crystal  space group  method  computed minimum direct energy gap [eV]
lithium chromium oxide (Li$_{4}$Cr$_{2}$O$_{5}$)  C2/m  r²SCAN  3.03
TlV6S8  P-3  r²SCAN  0.30
lithium oxychloride (Li$_{3}$OCl)  Pm-3m  r²SCAN  5.61
thallium zinc telluride (Tl$_{2}$Zn$_{3}$Te$_{4}$)  C222  HSE06  0.97